Simulation summary

## Sn3NbS2Se6 (P3m1)
DFT-HSE06 results
remark: doubtful: it includes the strain energy of another functional's geometry
formation energy: -0.49 eV per atom